Calculated properties

Si2H6 adsorbed on Ge(100)-(2×1), with one Cl on each dimer atom, coverage 0.78 per nm², intact by r2SCAN+rVV10 (remark: at best metastable, as a reacted form is lower in r2SCAN+rVV10; some Bader basins are ill defined) → adsorbate net charge from Bader analysis 0.01 e
Mn at the Mo/TaN coincidence phase boundary, (110) plane of Mo against the Ta-terminated (0001) plane of WC-type TaN, minimum-energy site, areal solute density 1/1.05 nm⁻², commensurate 15:14 surface cells, θ = 0.4°, ε(TaN) = 1.4%, -0.7% by DFT-r2SCAN (remark: an idealized interface, with no sites tried inside the TaN) → closest Mn-Mo separation at the solute atom 2.69 Å, closest Mn-Ta separation at the solute atom 2.76 Å, Bader charge of the Mn solute 0.17 e, Hirshfeld-partitioned magnetic moment of solute Mn 3.35 Bohr magnetons, V_Voronoi of the Mn solute 16.3 Å³
the reaction IrCp(CO)2* + O* → IrCp(CO)* + CO2* on Ir(111) by r2SCAN+rVV10//rev-vdW-DF2 (remark: the same calculation in rev-vdW-DF2 missed its lab check; only an estimate, as no saddle converged) → activation barrier with respect to the separately adsorbed reactants 0.86 eV
Sc3NiSi3 [C2/m], relaxed using the r2SCAN functional, b the shortest axis and c the longest by DFT-PBEsol → average Fermi velocity 2.83 ×10⁵ m/s
a-In-Ga-Zn-O (In:Ga:Zn = 10:1:1) containing an H_i defect, In–H–In bridge in charge state -1, bonds of 1.92 and 2.12 Å, min. H···O separation 2.42 Å by DFT-r2SCAN (remark: a learned potential made the glass; this method's wavenumbers just missed their lab check) → maximum harmonic vibrational wavenumber of H 1338 cm-1, QTAIM charge of H -0.50 e
monoclinic HfO2, Nb_{Hf}–C_{O} complex, charge +3, at a 3-fold site of O, C1 symmetry, local vibrational mode: the only one by DFT-r2SCAN (remark: its lab check passed, but had no case like this; the structure may be metastable in r2SCAN) → harmonic isotope shift ν(¹³C) − ν(¹²C) for substitution of the defect C atom -28.7 cm-1
wurtzite GaN with Sc on 16.7% of the cation sites, stress-free, one quasi-random Ga40Sc8N48 cell, lowest unconstrained path found for polarization reversal in 48 formula units by DFT (LDA) (remark: not checked against measurements) → ferroelectric switching barrier 102.6 meV per formula unit
adsorbed atomic F on Al-terminated Al3Ti(110) by rev-vdW-DF2 (remark: this method missed its lab check on binding energies) → adsorption free energy in the harmonic approximation at 200 °C and 10 Pa -4.38 eV, adsorption free energy in the harmonic approximation at 300 °C and 10 Pa -4.17 eV, adsorption free energy in the harmonic approximation at 400 °C and 10 Pa -3.96 eV
non-crystalline TiO2 with 4.1 surface OH groups per square nanometer, reaction O-[C4H12NSi]* + MoCl5 → O-MoCl4* + [C4H12NSi]Cl* at a full inhibitor layer of bis(dimethylamino)dimethylsilane (bound by SiMe2(NMe2)2 + H* → SiC4H12N* + C2H7N; 2.0 per nm²), less one molecule per cell,, A = 1.46 nm², P = 10 Pa by transition-state theory on optB88-vdW//r2SCAN+rVV10 (remark: not checked against measurements; an unconfirmed saddle; one patch of a glass that a learned potential made; the product can fall back, so it assumes a further step that takes 1 s; with estimated vibrations) → log10 of the net rate per site in s⁻¹ at 250 °C, for this reaction in the absence of competing ones -6.8, log10 of the net rate per site in s⁻¹ at 400 °C, for this reaction in the absence of competing ones -7.4, log10 of the net rate per site in s⁻¹ at 550 °C, for this reaction in the absence of competing ones -8.6
a-In-Ga-Zn-O (In:Ga:Zn = 2:3:1) containing an H_i defect, mean over 4 sites with 1 In + 1 Ga + 1 Zn around the hydroxyl's O, Fermi level at the conduction band minimum, against ½H2 by DFT-HSE06 (remark: a learned potential made the glass; not checked against measurements) → ΔE_f (charge +1) -0.82 eV
Si substituting for Al at the Σ7 (321)[-111] symmetric tilt grain boundary in CsCl-type RuAl, substituting for Al 1.5 Å from the boundary plane, one solute atom per 1.00 nm² by DFT-r2SCAN (remark: not checked against measurements) → E_seg relative to a substitutional site in bulk RuAl (negative if bound) 0.11 eV
wurtzite GaN with Er on 25% of the cation sites, stress-free, one quasi-random Ga36Er12N48 cell, single domain by DFT (LDA) (remark: the same calculation in r2SCAN+rVV10 missed its lab check) → d33 piezoelectric coefficient 11.2 pm/V, d31 piezoelectric coefficient -4.9 pm/V, d15 piezoelectric coefficient -4.6 pm/V, piezoelectric strain coefficient d33,f of a laterally clamped film, along c 6.48 pm/V
gas-phase ligand exchange MoH2Cp2 + SiH2I2 → MoHCp2I + SiH3I by ωB97M-V//ωB97X-D3(BJ) → transmission coefficient κ (Eckart tunneling, highest TS, 100 °C) 1, transmission coefficient κ (Eckart tunneling, highest TS, 200 °C) 1, transmission coefficient κ (Eckart tunneling, highest TS, 300 °C) 1, transmission coefficient κ (Eckart tunneling, highest TS, 400 °C) 1
gaseous Ge(SMe)4, name: tetrakis(methanethiolato)germane by ωB97M-V//ωB97X-D3(BJ) (remark: not checked against measurements) → VIE 8.85 eV, adiabatic ionization energy 8.23 eV, AEA 0.58 eV, E(neutral) − E(anion) at the anion's equilibrium geometry 2.01 eV
entrance-channel complex for gas-phase formation of Mo(SiClF2)Cl3 from MoCl4 and SiF2 by insertion, 2S+1 = 3 by r2SCAN-D4//ωB97X-D3(BJ) (remark: not checked against measurements) → H(298 K) − ΣH(free reactants, 298 K) -28.8 kJ/mol
HfSiO4 in non-crystalline form, one Kr atom, min.-energy site, 1 cell, d(center–nearest atom) = 3.24 Å in pristine glass, min. contact d(Kr···O) = 3.31 Å by PBE0-D3(BJ) on r2SCAN+rVV10 geometries (remark: not checked against measurements; a learned potential made the glass) → dissolution energy (referenced to the free gas, negative if favorable) -0.38 eV
*SiF2I → *SiFI + *F on t-WSi2(112) (tetragonal phase, Si-terminated) by harmonic transition-state theory on optB88-vdW//rev-vdW-DF2 (remark: the same calculation in rev-vdW-DF2 missed its lab check on barriers) → log10 of the forward rate coefficient in s⁻¹ at 200 °C 7.5, log10 of the forward rate coefficient in s⁻¹ at 300 °C 8.3, log10 of the forward rate coefficient in s⁻¹ at 400 °C 8.8, log10 of the site-normalized backward rate constant in s⁻¹ at unit coverages, 300 °C 6.6
single Sn atom on unsupported 1H-phase WS2 monolayer with a W vacancy and three of the S atoms bonded to it also missing, cut from the upper face, where the adatom comes to rest after approaching the upper face by r2SCAN+rVV10 → Bader effective charge of Sn, positive for electron loss 0.67 e, local magnetic moment on the Sn atom from Hirshfeld partitioning 0.00 Bohr magnetons, net spin magnetization 0 Bohr magnetons, shortest Sn–W distance d_min 2.95 Å
Ga–As bond cleavage in Ga(OH)2(H2O)-AsH2 (a cluster model of GaAs) by H3PO4 in aqueous solution, 3 additional explicit waters, etchant concentration 1 mol/L, via initial coordination of the entering group to the metal by PBE0-D3(BJ)/SMD//B3LYP-D4 (remark: this method missed its lab check; in ωB97M-V/SMD it lies below a neighboring minimum, so is no barrier from that side; includes the metal's uptake of water; the metal may hold too few waters) → ΔG(separated reactants → Ga-As cleavage TS3) at 25 °C -2.6 kJ/mol
clean (2 × 1) Si(001) surface, band of the P-H stretch of PH2 bonded to Ge (one mode per cell) at the reacting site after the step PH3(g) → PH2* + H* (at the two atoms of one dimer (bare Ge and bare Ge)), computational cell 2.4 nm² in area by r2SCAN+rVV10 (remark: not checked against measurements; this method's intensities are noisy on Si and Ge, and weak ones by twofold or more; the product may have lower forms) → I_IR per cell (E ⊥ surface) 0.0 km/mol
near-interface Si vacancy in HfO2/Si(001), 0.3 Å into the Si from interface 1, the upper (001) face of Si against HfO2, at a site bonded to 2 O + 2 Si by DFT-HSE06 (remark: one site in one model; includes a wider rearrangement of the stack; not converged with the cell's size; this method missed its lab check) → effective correlation energy U (negative for negative-U behavior), charge state -1 -0.62 eV, effective correlation energy U (negative for negative-U behavior), charge state -2 0.75 eV
Pca2_1 Hf0.5Zr0.5O2 (010) slab in vacuum (4 cation layers), polar c axis, layer-by-layer Hf/Zr ordering, 2 adsorbed H2O per face per 27 Å² surface unit cell by r2SCAN+rVV10 (remark: not checked against measurements) → energy with respect to the bulk monoclinic (P21/c) phase and isolated H2O at 0 K -2.3 meV per cation, E(parent bulk) − E(monoclinic P21/c bulk) 38.7 meV per cation
amorphous In-Ga-O with In:Ga = 1:1, Ga atom (bonded to 4 O at 1.82 to 1.92 Å), pristine, quenched model 3 by HSE06 on r2SCAN geometries (remark: such values missed their lab check; a learned potential made the glass) → nuclear quadrupole coupling constant C_Q of ⁷¹Ga 24.7 MHz
amorphous In-Zn-O with In:Zn = 1:3, O atom (bonded to 4 Zn at 1.91 to 2.05 Å), pristine, quenched model 1 by HSE06 on r2SCAN geometries (remark: such values missed their lab check; a learned potential made the glass) → ¹⁷O quadrupole coupling C_Q (eQV_zz/h) -2.38 MHz